Calculated properties

Q: What does LC-ωPBE give for a silicon dangling bond back-bonded to three oxygen atoms near the interface of SiO2 with Si0.5Ge0.5(001) coherently strained to Si (3.6 Å into the amorphous SiO2 from interface 2, total charge 0, reaction: Si• + H2O → Si-OH + H) (remark: one path at one site in one model; an end point may not be fully relaxed; more than one step, with one saddle converged; not checked against measurements)?
A: The ΔETS vs. DB⁰ + H2O(g) is 0.54 eV.

Q: What does RPBE//rev-vdW-DF2 give for the surface reaction HCHO(ads) → CH2(ads) + O(ads) on ScSi(010) with mixed Sc/Si termination (c < a < b) (remark: not checked against measurements; the program warned about an electronic state)?
A: The energy of reaction with all species adsorbed separately is -0.53 eV.

Task: estimate the r2SCAN result for an O atom (bonded to 2 In and 2 Zn at 2.05 to 2.26 Å) in amorphous InGaZnO4 of low density (5.24 g/cm³) (defect-free, quenched sample 2) (remark: such values missed their lab check; a learned potential made the glass).
Answer: nuclear quadrupole coupling constant C_Q of ¹⁷O -3.54 MHz and ηQ 0.70

Task: estimate the r²SCAN+rVV10 result for layered hexagonal (held flat) AlN with Ca on 16.7% of the cation sites and Zr on 16.7% of the cation sites (stress-free, one quasi-random Al32Ca8Zr8N48 cell).
Answer: average effective coordination number of Al 4.2, mean bond distance of Al to its bonded neighbours 1.972 angstrom, average effective coordination number of Ca 4.8, mean bond distance of Ca to its bonded neighbours 2.266 angstrom, average effective coordination number of Zr 4.6 and mean bond distance of Zr to its bonded neighbours 2.114 angstrom

Q: What does PBE0-D3(BJ)/SMD//B3LYP-D4 give for the aqueous oxidation of the Si-H bond of Si(OSiH3)(SiH3)(OH)-H (a cluster model of silicon with oxygen) by H2O2 (stepwise oxidative pathway, 1 M etchant, 3 added explicit waters) (remark: this method missed its lab check)?
A: The reactant-complex free energy at 25 °C, referenced to the free reactants is 21.8 kJ/mol, the ΔG(separated reactants → intermediate adduct) at 25 °C is 58.3 kJ/mol, the ΔG(25 °C) for separated reactants → TS2 (Si–H and O–O cleavage with H–O formation and H transfer) is 94.1 kJ/mol and the Gibbs free energy of the product complex relative to the separated reactants at 25 °C is -433.3 kJ/mol.

Q: What does LDA on r²SCAN geometries give for slip on (101) with slip vector [10-1] in tetragonal Ge1 O2 (space group #136) (interlayer distance across the slip plane: 0.74 Å) (remark: not checked against measurements)?
A: The unstable stacking energy, atoms relaxed laterally as well as along the fault normal is 3047 mJ/m².

Task: estimate the r²SCAN with HSE06 band edges result for interstitial Cr in monoclinic ZrO2 (space group #14) (remark: a lower state may be missing; less sure for a partly filled d or f shell; the host's gap may be too narrow).
Answer: (+2/+1) level relative to the valence band maximum 3.54 eV and (+2/+1) level's depth below the conduction band minimum 1.67 eV

Q: What does optB88-vdW//rev-vdW-DF2 give for the conversion of surface-bound H2 to 2 H adatoms on the Ru(0001) facet with an EtCp surface density of 1.3 per nm² (simulation cell of 1.59 nm² in the surface plane) (remark: the same calculation in rev-vdW-DF2 missed its lab check on clean surfaces' barriers; an adsorbed state may be short-lived)?
A: The intrinsic activation energy of the surface step, from the adsorbed reactant is 0.05 eV.

Task: estimate the r²SCAN-D4//ωB97X-D3(BJ) result for the gas-phase dissociative ionization e⁻ + GeH3(tBu) → GeH3 + tBu⁺ + 2 e⁻ (remark: not checked against measurements).
Answer: thermochemical onset at 0 K 9.41 eV

Q: What does transition-state theory on optB88-vdW//r²SCAN+rVV10 give for (cyclopentadienyl)tris(dimethylamido)hafnium adsorbed on a full inhibitor layer of C6H6 (bound by C6H6 → C6H5* + ½ H2; 2.7 per nm²), less one molecule per cell, on pristine W(110) (supercell area 1.48 nm², p_gas = 10 Pa) (remark: not checked against measurements; with estimated vibrations)?
A: The log10 of the equilibrium fractional coverage by the intact molecule at 250 °C, ignoring reactions is -2.7.

Task: estimate the optB88-vdW//r²SCAN+rVV10 result for bis(cyclopentadienyl)ruthenium adsorbed on Si(100)-(2×1):H with one H per dimer atom (lateral cell area: 1.18 nm²) (remark: not checked against measurements).
Answer: energy of molecular adsorption, with negative values meaning bound -0.69 eV

Q: What does HSE06 give for a Mo-on-Hf substitution in monoclinic HfO2 (charge -1, spin 3/2, about C1 symmetry, nucleus: Mo with 6 O at 2.02 to 2.24 Å, part of the defect and with the most spin)?
A: The spin density integrated over the atom's Voronoi cell is 2.445 electrons, the atomic s spin population ρs (PAW sphere) is 0.009 electrons, the PAW-sphere p spin population of the atom is -0.003 electrons, the d-orbital spin population in the atom's PAW sphere is 2.174 electrons and the f-orbital spin population in the atom's PAW sphere is 0.002 electrons.

Task: estimate the B2GP-PLYP-D3(BJ)//ωB97X-D3(BJ) result for the gas-phase dissociative electron attachment e⁻ + GeMe(NH2)3 → Ge(NH2)3⁻ + CH3 (remark: not checked against measurements).
Answer: thermochemical onset at 0 K 1.83 eV

Task: estimate the r²SCAN on r²SCAN+rVV10 geometries result for a surface Ir atom (bonded to 9 Ir, and to Cl of the adsorbate; 0.1 Å above the adsorbate-free surface's top heavy atom; one of 2 alike) beside intact adsorbed MoCl5 on bare Ir(111) surface (adsorbed at a surface density of 0.98 × 10¹⁴ per cm²) (remark: may be in another magnetic state).
Answer: net Bader charge of the iridium atom in the ground state 0.10 e and QTAIM charge of Ir in the presence of the core hole, including the hole's charge -0.06 e

Task: estimate the rev-vdW-DF2 result for an ordered monolayer of the carboxylic acid C7H5F9O2 (R-COOH → RCOO* + ½ H2, R = 1H,1H,2H,2H-perfluorohexyl) on clean copper (111) surface (3.04 × 10¹⁴ molecules/cm², 1 per cell) (remark: this kind of calculation missed its lab check; such tilts were far too large).
Answer: polar angle of the tail axis measured from the substrate normal 52 deg

Q: What does RPBE//rev-vdW-DF2 give for AlFI2 adsorbed at the Al-terminated γ-TiAl(110) surface (remark: the same calculation in rev-vdW-DF2 missed its lab check; some starts fell apart, so it may be short-lived)?
A: The adsorption energy E_ads (negative = bound) is -1.51 eV and the formation energy w.r.t. Al(s) + HF(g) + HI(g) + H2(g) is -4.47 eV.

Task: estimate the HSE06 result for interstitial Mn in wurtzite GaN (space group P63mc) (with the pure elements as reservoirs) (remark: a lower state may be missing; a hybrid suits this metal reservoir poorly; not checked against measurements).
Answer: defect formation energy E^f for a mid-gap Fermi level 3.44 eV, favoured charge state with the Fermi energy at the middle of the band gap 2 e, defect formation energy at the valence band maximum (q = +2) 0.23 eV and defect formation energy at the valence band maximum (q = +1) 2.83 eV

Q: What does HSE06 (relaxed in HSE06) give for substitutional Cl at the O site in a-InGaZnO with In:Ga:Zn = 3:2:1 (parent site O, CN = 3: Ga (1.84 Å), In (2.08 Å), In (2.11 Å)) (remark: a learned potential made the glass; not checked against measurements; one site in one model; the ion has left its site, so it's more like an interstitial near a neutral vacancy)?
A: The (+1/-1) level's depth below the conduction band minimum is -1.10 eV.

Task: estimate the HSE06 on r²SCAN+rVV10 geometries result for an unsupported (001) nanosheet comprising 6 cationic layers of m-Hf0.5Zr0.5O2 (P21/c) (Hf/Zr alternating plane by plane, after adsorption of 2 NH3 per side per 27 Å² cell) (remark: not checked against measurements).
Answer: surface energy γ (mean of both faces, relative to the crystal and free NH3 at 0 K) 0.50 J m⁻², energy above the monoclinic bulk (space group P21/c), with NH3 referenced to the free molecule at 0 K 137.9 meV per cation, relative energy of the parent bulk polymorph, referenced to bulk monoclinic P21/c 0.1 meV per cation and adsorption energy per NH3 relative to the bare film (negative if favorable) -0.866 eV

Q: What does r2SCAN give for wurtzite GaN with Sc on 25% of the cation sites, with the dopants confined to every second basal plane (stress-free, Ga36Sc12N48 cell) (remark: the same calculation in r2SCAN+rVV10 missed its lab check)?
A: The high-frequency relative permittivity ε∞ perpendicular to c is 5.74 and the ion-clamped dielectric constant parallel to c is 5.76.

Q: What does vdW-DF2 give for atomic H adsorbed on TiN(111), with a full layer of O in the places of the next N (adsorbate surface density 1.08 × 10¹⁸ m⁻²) (remark: an idealized termination)?
A: The shortest bond length between an H atom of the adsorbate and an O atom of the surface is 0.97 angstrom.

Task: estimate the ωB97M-V//ωB97X-D3(BJ) result for gaseous Ta(tBu)F4 (name: (tert-butyl)tetrafluorotantalum).
Answer: energy of the relaxed cation relative to the cation at the neutral geometry -1.42 eV and energy of the relaxed anion relative to the anion at the neutral geometry -0.58 eV

Task: estimate the B2GP-PLYP-D3(BJ)//ωB97X-D3(BJ) result for the gas-phase ion-pair formation e⁻ + ZnH(SMe) → Zn(SMe)⁺ + H⁻ + e⁻ (remark: not checked against measurements).
Answer: thermochemical onset at 0 K 10.45 eV

Q: What does r²SCAN molecular dynamics give for the recoil ejection of S from the surface of monolayer of MoS2, with one top S in 16 missing (1.40 nm² slab at 0 K, outermost S with 3 bonds to substrate Mo, launched at 6.603 eV along the outward normal, single run)?
A: The kinetic energy of S along the surface normal at t = 8.73 fs is 5.20 eV, the kinetic energy of S along the surface normal at t = 19.5 fs is 2.96 eV, the kinetic energy of S along the surface normal at t = 34.84 fs is 1.14 eV, the kinetic energy of S along the surface normal at t = 54.41 fs is 0.67 eV and the kinetic energy of S along the surface normal at t = 84.14 fs is 0.44 eV.

Task: estimate the r²SCAN+rVV10 result for In single atom + V_Se(top) + V_Se(bottom), nearest pair, in free-standing 1T-HfSe2 monolayer (as adsorbed) (remark: this method missed its lab check).
Answer: distance from the sheet's mid-plane 2.63 angstrom

Task: estimate the harmonic transition-state theory on r²SCAN+rVV10//rev-vdW-DF2 result for the reaction Rh(cod)(Cp)* → Rh(cyclo[CCH2CH2CHCHCH2CH2CH])(Cp)* + H* on Rh(211) (cod: 1,5-cyclooctadiene) (remark: the same calculation in rev-vdW-DF2 missed its lab check on barriers; the slab's lower magnetic state isn't used).
Answer: log10 of the forward rate coefficient in s⁻¹ at 200 °C 10.5, log10 of the forward rate coefficient in s⁻¹ at 300 °C 11.0, log10 of the forward rate coefficient in s⁻¹ at 400 °C 11.3, base-10 logarithm of the per-site reverse rate constant in s⁻¹ at 300 °C and unit coverages -5.2 and common logarithm of the reaction probability per molecule striking the surface from the gas at 300 °C 0.0

Q: What does HSE06 give for oxygen vacancy with incorporated sulfur near the interface between amorphous HfO2 and the amorphous InGa3Zn2O8 beneath it (depth in a-InGa3Zn2O8 = 0.7 Å, relative to interface 1) (remark: one site in one model; a nearby site is lower; a lower state of another sort isn't counted; a lower structure may be missing; includes a wider rearrangement of the stack; not checked against measurements)?
A: The passivation reaction energy (negative if exothermic) exchanging atoms with orthorhombic S8 (Fermi level at mid-gap of amorphous InGa3Zn2O8) is -1.86 eV and the passivation reaction energy (negative if exothermic) from H2S, releasing H2, Fermi level at mid-gap of amorphous InGa3Zn2O8 is -1.43 eV.

Q: What does rev-vdW-DF2 give for Co(PF3) adsorbed on the (111) facet of CoSi2 with Si as the terminating layer (remark: this method missed its lab check)?
A: The formation energy w.r.t. Co(s) + HF(g) + PH3(g) + H2(g) is -3.41 eV.

Q: What does rev-vdW-DF2 on r²SCAN+rVV10 geometries give for the reaction Si-O + NH3 → Si-NH2 + H-O of one molecule with one Si-O bond in hydrogen-free silicon oxycarbide glass with 9 atomic percent carbon (simulated as Si42C10O64) (one site selected for a low-lying transition state and product, d(Si–O) = 1.68 Å, ∠Si–O–Si = 125°, attacked Si with 3 O and 1 C neighbors, leaving O with 2 Si) (remark: the same calculation in r2SCAN+rVV10 missed its lab check on reaction energies; the glass is a bond-switching model)?
A: The energy change on reaction, starting from the free gas and the gas-free glass (negative when favoured) is -0.77 eV.

Q: What does r²SCAN-D4//ωB97X-D3(BJ) give for the WCl5···Si(OH)(CH3)(OSiH3)2 reactant complex leading to W(OSi(CH3)(OSiH3)2)Cl4 and HCl in the gas phase (doublet; second reactant: a molecular model of a silanol beside a methyl; surface modeled: a low-k organosilicate) (remark: not checked against measurements; strong spin-orbit coupling is left out)?
A: The enthalpy change from the free reactants at 298 K is -80.8 kJ/mol.

Q: What does optB88-vdW//rev-vdW-DF2 give for ring-C6 adsorbed on Si-terminated MnP-type RhSi(011) (axes b < a < c) (ring-C6: a ring of bare carbon atoms) (remark: the same calculation in rev-vdW-DF2 missed its lab check)?
A: The E_f (vs. CH4(g), H2(g)) is 12.69 eV.

Q: What does ωB97X-D3(BJ) give for gaseous TaCl5(C2H4)⁻ (doublet, anion of: pentachloro(ethylene)tantalum)?
A: The min. Ta-Cl distance (centre to ligand) is 2.355 angstrom, the maximum Ta–Cl distance (central atom to ligand) is 2.418 angstrom, the r(Ta-C) (center to ligand) is 2.508 angstrom, the smallest C2H4-Ta-Cl angle is 82 degrees, the largest C2H4-Ta-Cl angle is 180 degrees and the minimum Cl-Ta-Cl angle is 87 deg.